DFT results

| Crystal | Space group | Case | Functional | Remark | Result | experiment |
|---|---|---|---|---|---|---|
| Ti3SnN2 | P63/mmc | - | DFT (r2SCAN) | - | magnetic moment per atom 0.0 μ_B/atom | - |
| Ba4Lu6O13 | Iba2 | - | DFT (r2SCAN) | - | highest piezoelectric coupling k² for thickness-longitudinal vibration 0.6 %; highest longitudinal piezoelectric charge constant 2.2 pC/N; largest e_33 over all crystal orientations 0.40 C/m²; max. clamped-film piezoelectric constant e31,f 0.48 C/m²; maximum piezoelectric voltage constant g_33 15.8 mV m/N; highest thin-film figure of merit for energy harvesting (e31,f²/ε) 1.4 GPa | - |
| NdB6 (neodymium hexaboride) | Pm-3m | (211) surface | DFT (r2SCAN) | - | workfunction 4.2 eV | NdB6 (Pm-3m): work function = 3.31 eV (thermionic) |
| SrGe4O9 | P321 | - | DFT (r2SCAN) | - | calculated E_g 4.0 eV | - |
| Sr2Au3As | Fmmm | - | r²SCAN+rVV10 | - | theoretical density 9.45 g/cm3; E_compound − E_competing phases 41 meV atom⁻¹; cohesion energy 3.93 eV/atom; density of states at the Fermi energy 0.32 per eV per atom | - |
| AlNb3N4 | Pm-3m | wavelength: 800, thickness: 10 | DFT (PBEsol) | - | CIE b* 15; CIE 1976 a,b chroma 16; flat-surface absorptance averaged over the solar spectrum 15 %; visible light transmittance of a film 10 nm thick 48 %; photon-energy span of the hyperbolic band 0.00 eV; polarised reflectance contrast ΔR at 800 nm 0 points | - |
| ordered AgIn0.5Ga0.5O2 | R-3m | - | DFT (r2SCAN) | - | shear elastic modulus 35 GPa; Young's modulus 98 GPa | - |
| Sr3Ga2As4 | C2/c | - | r²SCANh | without LO-TO splitting | maximum zone-center phonon frequency (no LO-TO splitting) 242 cm⁻¹ | - |
| Ru2Al3 | I4/mmm | - | r²SCAN+rVV10 | - | atomic volume 13 A^3/atom | - |
| TaO(PO4) (tantalum oxide phosphate) | Pnma | - | r²SCAN with independent particles and HSE06's gap | - | Abbe number V_d 29.2; polarization anisotropy of the absorption onset 0.60 eV; electronic contribution to the relative permittivity at the independent-particle level 3.20; maximum theoretical power conversion efficiency (PCE) of a solar absorber layer 500 nm thick 0.0 %; α(589 nm) 0.00 per μm | - |
| La3Sb2S | Fddd | - | r²SCAN+rVV10 | - | bulk modulus B_0 64 GPa | - |
| NaReO4 (sodium rhenate(VII)) | I41/a | - | DFT (r2SCAN) | - | enthalpy of formation -2.0 eV/atom | formation enthalpy = -249.4 kcal/mol (298 K) |
| C54-titanium disilicide | - | - | DFT (r2SCAN) | - | electrical resistivity due to phonon scattering at 300 K in the direction of highest conductivity (r²SCAN plus any spin-orbit coupling correction) 10.34 μΩ cm | - |
| ZnHPO4·H2O | P1 | (110) surface | r²SCAN+rVV10 | may be polar | surface energy γ 0.7 J m⁻² | - |
| Sr3Ag4Sn4 | Immm | - | DFT (r2SCAN) | - | shear elastic modulus 27 GPa; Young's modulus 69 GPa | - |
| CuZn2GaTe4 | I-42m | - | r²SCAN+rVV10 | - | lowest zone-centre optical mode frequency 56 cm⁻¹; max. Gamma-point phonon frequency (incl. LO/TO splitting) 216 cm⁻¹ | - |